With DFT-r2SCAN, we obtain for La<sub>2</sub>Gd<sub>4</sub>O<sub>9</sub> (C2/m) a formation energy of -3.69 eV per atom.

With DFT-HSE06, we obtain for Hg<sub>2</sub>TiTe<sub>4</sub> (I-4) a computed lowest direct bandgap of 1.39 eV.

With DFT-HSE06, we obtain for Ag<sub>2</sub>MgGeO<sub>4</sub> (I-4) a computed lowest direct bandgap of 2.19 eV.

Calculations on Ta<sub>35</sub>MoN<sub>18</sub>(100) surface (Cm) with DFT-r2SCAN yield a surface formation energy of 2.98 J/m^2.

Calculations on TiB<sub>4</sub>O<sub>2</sub>N<sub>4</sub> (P3) with DFT-r2SCAN yield a formation energy of -1.86 eV per atom.

Calculations on B<sub>3</sub>AsO<sub>6</sub> (P2<sub>1</sub>2<sub>1</sub>2<sub>1</sub>) with DFT-r2SCAN yield a computed lowest direct bandgap of 5.84 eV.

With r2SCAN+rVV10, we obtain for CdSn<sub>4</sub>Te<sub>5</sub> (Immm) a theoretical density of 6.60 g/cm3, an E<sub>compound</sub> − E<sub>competing</sub> phases of 26 meV per atom, a cohesion energy of 3.08 eV per atom and a DOS at E<sub>F</sub> of 0.08 per eV per atom.

With MS2, we obtain for Sr<sub>7</sub>Mg<sub>5</sub>Si<sub>8</sub>O<sub>28</sub> (Cm) an average volume per atom of 13.5 A^3/atom.

With DFT-r2SCAN, we obtain for LuMgCu (P-62m) an average energy of a set of vacancies of 1.23 eV.

Calculations on Ta<sub>4</sub>NiRuC (F-43m) with DFT-r2SCAN yield a highest magnetic moment on any atom of 0.33 Bohr magnetons, a saturation magnetization of 0.00 T, a magnitude of the spin polarization at the Fermi level of 0.00 % and an energy by which FM order is favored over the best competing order of -13 meV per magnetic atom.

With DFT-r2SCAN, we obtain for LiPt<sub>5</sub>Cu<sub>3</sub> (P-3m1) an average volume per atom of 13.8 A^3/atom.

With r2SCAN+rVV10, we obtain for Pt<sub>4</sub>AlTe<sub>4</sub>Br<sub>3</sub> (P-3m1) an average volume per atom of 30.4 A^3/atom.